Computed values

- Sc-doped wurtzite GaN with Sc on 50% of cation sites, (0001) epitaxial film, +1% biaxial strain, alloy modeled by one Ga24Sc24N48 SQS: r2SCAN+rVV10 (remark: not checked against measurements) k_t^2 34.5 %
- α-quartz silica, substitutional nitrogen on the oxygen site, spin magnetic moments of 1 and 0 μB in charge states 0 and -1, respectively: HISS (remark: such values missed their lab check) E(q = 0, R_eq of q = -1) − E(q = 0, R_eq of q = 0) 1.38 eV, mean number of phonons emitted (Huang–Rhys factor) on relaxing in charge state 0 from the charge -1 geometry 22, accepting-mode phonon energy ħΩ for charge state 0, along the 0/-1 configuration coordinate 53 meV, E(q = -1, R_eq of q = 0) − E(q = -1, R_eq of q = -1) 1.41 eV, mean number of phonons emitted (Huang–Rhys factor) on relaxing in charge state -1 from the charge 0 geometry 21, accepting-mode phonon energy ħΩ for charge state -1, along the 0/-1 configuration coordinate 59 meV
- amorphous 3:1:1 indium-gallium-zinc oxide, O atom (bonded to 1 In, 1 Ga and 2 Zn; 3.40 Å from the defect) at an O vacancy holding one H (charge +1; as H on metal; the missing O was bonded to 2 In and 1 Zn; nearest metals In at 1.8 Å, Zn at 1.9 Å, In at 2.1 Å, In at 3.3 Å and Zn at 3.4 Å): r2SCAN meta-GGA (remark: such values missed their lab check; a learned potential made the glass; includes a lasting rearrangement of the glass) electric quadrupole coupling constant C_Q of the O-17 nucleus 0.87 MHz, quadrupolar asymmetry parameter η_Q 0.32
- hexagonal Li2Pt (space group P6/mmm, hexagonal): r2SCAN (VASP) (remark: not checked against measurements; the lattice has imaginary phonons at 295 K in one or more functionals) Sharvin conductance per unit area through the (0001) plane 0.872 ×10¹⁵ S/m², Sharvin conductance per unit area through the (10-10) plane 0.324 ×10¹⁵ S/m², Sharvin conductance per unit area through the (11-20) plane 0.317 ×10¹⁵ S/m², Sharvin conductance per unit area through the (10-11) plane 0.725 ×10¹⁵ S/m², orientation-averaged ballistic conductance per unit area 0.563 ×10¹⁵ S/m²
- H absorbed interstitially just beneath the CoSi(100) surface with Co/Si termination, energetically most favourable site up to 2.15 Å into the slab, at 1.3 H atoms per square nanometre: BEEF-vdW on rescaled rev-vdW-DF2 geometries (remark: the same calculation in rev-vdW-DF2 missed its lab check on pure metals) energy relative to adsorbed H 0.91 eV
- clean NiSi(010) surface (indexed in Pnma with b as the shortest axis), Cl atom (in Cl3Ta; bonded to Ta, and to Ni of the surface; one of 2 alike) of reacted TaCl5 (split into Cl3Ta (on Ni and Si) and 2 × Cl (on Si)), surface coverage 0.89 nm⁻²: r2SCAN ΔSCF on r2SCAN+rVV10 geometries (remark: not checked against measurements; the thin slab distorts; the surface is metastable, as it has a lower form; other products may be lower) Cl 2p3/2 binding energy plus the adsorbate-free surface's work function, minus the mean 2p3/2 binding energy of the inequivalent Cl atoms bonded to Ta in gaseous TaCl5 -2.00 eV, initial-state part of the Cl 2p3/2 shift (relative to Cl bonded to Ta in gaseous TaCl5, the mean over its unlike such atoms, after adding the adsorbate-free surface's work function) 0.18 eV, final-state (screening) part of the Cl 2p3/2 shift (relative to Cl bonded to Ta in gaseous TaCl5, the mean over its unlike such atoms, after adding the adsorbate-free surface's work function) -2.18 eV
- electron-impact dissociative attachment of BiH2 gas forming BiH and H⁻: ωB97M-V//ωB97X-D3(BJ) (remark: not checked against measurements) thermodynamic threshold (T = 0 K) 1.41 eV
- gas-phase dissociative ionization e⁻ + SnMe(OH)3 → SnMe(OH)2 + OH⁺ + 2 e⁻: CCSD(T)//ωB97X-D3(BJ) (remark: not checked against measurements) thermodynamic threshold (T = 0 K) 16.96 eV
- fluorinated wurtzite ZnO(10-10), with 11.9 F per nm², ligand transfer F* + HCl → Cl* + HF, which hands Cl to a top Zn atom (originally bonded to 4 F and 1 O), 1.34 nm² cell: ωB97M-V//r2SCAN+rVV10 (remark: not checked against measurements; the surface is metastable, as it has a lower form) E_ads of the reactant prior to reaction (more negative = stronger binding) -0.36 eV, reaction energy at infinite separation of both reactants and products -0.53 eV, reaction energy from the separated reactants to the adsorbed products, before desorption -0.45 eV
- the gas-phase reaction PbH → Pb + H: a collision-limit estimate on ωB97M-V//PBE0-D3(BJ) (remark: not checked against measurements; spin-orbit coupling is treated only roughly) log₁₀ of the upper-bound high-pressure-limit rate coefficient in s⁻¹ at 200 °C -5.7, log₁₀ of the upper-bound high-pressure-limit rate coefficient in s⁻¹ at 300 °C -2.2, log₁₀ of the upper-bound high-pressure-limit rate coefficient in s⁻¹ at 400 °C 0.2
- bare Ru(0001), reaction C2H3O2* → C2H3O* + O* at a full inhibitor layer of acetic acid (bound by AcOH → C2H3O2* + ½ H2; 7.6 per nm²), 1.57 nm² cell: r2SCAN+rVV10 (remark: other bonds change too) Bader net atomic charge of the reacting Ru at the saddle point 0.32 e, Bader net atomic charge of the reacting C at the saddle point 0.92 e, Bader net atomic charge of the reacting O at the saddle point -0.90 e
- 4H-silicon carbide, complex formed by substitutional arsenic on the silicon site and substitutional magnesium on the silicon site, 4H polytype, charge +1, Cs symmetry, local vibrational mode: the 3rd highest of 4, mostly of atoms other than the defect's Mg, in a phonon gap: r2SCAN meta-GGA (remark: its lab check passed, but had no case like this) ²⁴Mg → ²⁶Mg isotope shift of the harmonic frequency (defect Mg atom substituted) -1.1 cm-1, change in harmonic vibrational frequency when carbon-13 replaces one carbon-12 atom 2.10 Å from the defect's magnesium -14.8 cm-1
- monoclinic HfO2 (space group P21/c), Si on Hf's site next to a vacancy of O, charge -1, spin 1/2, on the O site with 3 Hf at a mean 2.08 Å, about C1 symmetry, nucleus: Hf with 7 O at 2.03 to 2.25 Å, 3.41 Å from the atom with the most spin: PBEsol on HSE06 geometries (remark: the isotropic part lacks core polarization) ¹⁷⁷Hf isotropic hyperfine parameter a_iso 18.5 MHz, ¹⁷⁷Hf anisotropic hyperfine parameter b (A∥ = a + 2b) 0.90 MHz
- amorphous 5:1:3 indium-gallium-zinc oxide, Zn atom (bonded to 4 O; 2.56 Å from the defect) at interstitial H (charge -1; as a hydroxyl; nearest metals Zn at 2.6 Å, In at 2.6 Å, Zn at 3.0 Å, In at 3.0 Å and In at 3.2 Å): HSE06 on r2SCAN geometries (remark: such values missed their lab check; a learned potential made the glass; it may ionize in a larger cell; metals trap two of the electrons, and in HSE06 such forms are almost never as stable as charge +1; includes a lasting rearrangement of the glass) QCC C_Q for Zn-67 -13.7 MHz
- cluster of 2 rhodium atoms on the (0001) face of α-Al2O3 fluorinated with 15.3 bridging fluorine atoms per square nanometer, most stable horizontal arrangement: r2SCAN+rVV10 (remark: the flat form isn't level) shortest Rh-Rh bond length in the cluster 2.21 angstrom, min. distance to a surface fluorine atom 2.74 angstrom, total Bader charge of the cluster 0.06 e, total Hirshfeld spin moment of the cluster 4.0 μ_B, adhesion energy relative to the free cluster frozen in its supported geometry (positive = bound) 0.31 eV
- the gas-phase ion-pair formation e⁻ + InCl3(CO) → InCl2(CO)⁺ + Cl⁻ + e⁻: r2SCAN-D4//ωB97X-D3(BJ) (remark: not checked against measurements) thermodynamic threshold (T = 0 K) 7.90 eV
- gas-phase reaction cyclo[C(CCH)CHCHCHCHCH] → cyclo[C(CCH)CHCHCCHCH] + H: r2SCAN+rVV10//PBE0-D3(BJ) (remark: not checked against measurements) ΔH_r(T = 298 K) 449.8 kJ/mol
- silicon, complex formed by a substitutional gallium dopant and a carbon interstitial, total magnetic moment 1 μB for q = 0 and 0 μB for q = -1, metastable configuration at q = -1: HSE06 hybrid DFT (remark: such values missed their lab check) PL FWHM (0 K, hole capture, initial charge -1) 0.12 eV
- Σ3 [1-10] tilt ATGB in fcc Al with (441) and (225) terminating planes: r2SCAN meta-GGA (remark: not checked against measurements) W_sep 1.92 J/m2
- monoclinic gallium oxide, complex formed by substitutional carbon on the oxygen site and a hydrogen interstitial, charge 0, spin 1/2, on the O site with 3 Ga at a mean 1.91 Å, about Cs symmetry, nucleus: Ga with 4 O at 1.83 to 1.87 Å, 3.51 Å from the atom with the most spin, mean of 2 alike: r2SCAN on HSE06 geometries (remark: this charge is never the stable one; the sign means little, as η is near 1) nuclear quadrupole coupling constant (NQCC) of gallium-69 13.3 MHz
- pair of neutral Ga and Pb atoms in vacuum, lowest electronic state found, classical scattering, repulsive part of the potential, vs. center-of-mass energy: scalar-relativistic LDA (remark: not checked against measurements) transport cross-section σ_tr at E = 100 eV 4.80 Å², transport cross-section σ_tr at E = 300 eV 3.15 Å², transport cross-section σ_tr at E = 1000 eV 1.79 Å², transport cross-section σ_tr at E = 3000 eV 0.989 Å²
- bare W(110), reaction Mo(NtBu)2(NMe2)2 → Mo(NtBu)2(NMe2)* + NMe2* (Mo(NtBu)2(NMe2)2 = bis(tert-butylimido)bis(dimethylamido)molybdenum) at a full inhibitor layer of ethanol (bound by EtOH → C2H5O* + ½ H2; 6.7 per nm²), less one molecule per cell,, 1.48 nm² cell: r2SCAN+rVV10 (remark: not checked against measurements; a product has no bond to the surface, and might desorb; the reference layer relaxed to a lower form) reaction energy with the products still adsorbed, referenced to the separated reactants 0.61 eV
- TiO2 in the rutile structure with Al on 1 of the Ti sites and F on 1 of the O sites in 8 formula units, most energetically favorable configuration examined, (101) film epitaxially constrained to the IrO2 lattice, symmetry P1: r2SCAN+rVV10 (remark: not checked against measurements; for one orientation of the dopants) O contribution to the valence band maximum 0.96, Ti-projected weight of the conduction band edge 0.94, O-projected weight of the conduction band edge 0.06
- amorphous In-Zn-O with In:Zn = 1:1, 13 O atoms (those within 4 Å of the defect) at an O vacancy holding one H (charge +1; as H on metal; the missing O was bonded to 3 In and 1 Zn; nearest metals Zn at 1.9 Å, In at 2.2 Å, In at 2.6 Å, In at 2.7 Å and Zn at 2.7 Å): r2SCAN meta-GGA (remark: not checked against measurements; a learned potential made the glass; without the cell's charged background, about 0.2 eV higher per unit of positive charge) initial-state ⟨E_B(defect) − E_B(no defect)⟩ for the O 1s level of the same atoms 0.14 eV
- cleavage of the CH3CHCl–H bond in gas-phase C2H5Cl, parent molecule: chloroethane: PBE0-D3(BJ)//ωB97X-D3(BJ) (remark: not checked against measurements) BDE(0 K) 3.92 eV
- beta-silicon nitride, substitutional yttrium on the silicon site, charge +1, spin 1, about Cs symmetry, nucleus: Si with 4 N at 1.69 to 1.78 Å, 1.78 Å from the atom with the most spin: r2SCAN on HSE06 geometries (remark: the isotropic part lacks core polarization) isotropic part of the ²⁹Si hyperfine tensor 19.0 MHz, b(²⁹Si) (A∥ = a + 2b) -0.84 MHz
- pair of neutral N and Al atoms in vacuum, lowest-energy state found, zero impact parameter, as a function of c.m. collision energy: scalar-relativistic r2SCAN (remark: not checked against measurements) apsis of the collision at 1 eV 1.347 angstrom, apsis of the collision at 3 eV 1.279 angstrom, apsis of the collision at 10 eV 1.142 angstrom, apsis of the collision at 30 eV 0.947 angstrom, apsis of the collision at 100 eV 0.675 angstrom, apsis of the collision at 300 eV 0.4726 angstrom
- IrSi (space group Pnma), 0.2 at.% excess Ir: r2SCAN + transition-state theory with r2SCAN vibrations (remark: this method missed its lab check on diffusion in compounds; the perfect crystal would probably distort at 0 K; a lower path may exist; the crystal distorts easily, so it may depend on the cell; may not be converged with the cell's size) Arrhenius activation energy of the c-axis mass-transport diffusion coefficient of Ir (not the tracer coefficient) at 300 °C 2.08 eV, log10 of the mass-transport (non-tracer) diffusion coefficient of Ir along the c axis in cm²/s at 100 °C -33.9, log10 of the mass-transport (non-tracer) diffusion coefficient of Ir along the c axis in cm²/s at 300 °C -24.1, log10 of the mass-transport (non-tracer) diffusion coefficient of Ir along the c axis in cm²/s at 400 °C -21.4, D_0 of Ir for net transport (not tracer), ∥ c 1e-06 cm²/s, c-axis diffusion activation volume of Ir for net transport, not tracer diffusion 0.75 atomic volumes
- bare Cu2O(111), ordered monolayer of the thiol C11H24S (R-SH → RS* + H*, R = undecyl, H* on a surface anion): r2SCAN+rVV10 on rev-vdW-DF2 geometries (remark: this kind of calculation missed its lab check; a non-stoichiometric surface may be more stable; at one density or more, the molecules pull a cation off the surface, and may etch it; at one density or more, includes a rearrangement of the surface) surface density that minimises the energy per molecule, of the two values 3.23 and 4.84 3.23 molecules/nm²
- zinc-blende SiGe, substitutional rhodium on the silicon site, alloy with ordered site occupancy, spin-only moment 0 μ_B at charge state +1, 1 μ_B at charge state 0: HISS (remark: the same atoms are lower as another defect; such barriers missed their lab check, and real ones can be far lower) Marcus-theory energy barrier to electron capture, initial charge +1 0.57 eV, Marcus barrier for hole capture in charge state 0 0.27 eV
- reaction Mo((CH3)3CN)2(N(CH3)2)2* + O* → Mo((CH3)3CN)2(CH3NCH2)(N(CH3)2)* + OH* on Mo(321): RPBE//rev-vdW-DF2 (remark: only an estimate, as no saddle converged) activation barrier with respect to the separately adsorbed reactants 1.50 eV
- amorphous 2:2:1 indium-gallium-zinc oxide, O atom (bonded to 3 Ga; 3.92 Å from the defect) at interstitial H (charge +1; as a hydroxyl; nearest metals Ga at 2.3 Å, Zn at 2.5 Å, Zn at 2.9 Å, In at 3.0 Å and In at 3.1 Å): r2SCAN meta-GGA (remark: such values missed their lab check; a learned potential made the glass) electric quadrupole coupling constant C_Q of the O-17 nucleus 4.85 MHz, quadrupolar asymmetry parameter η_Q 0.46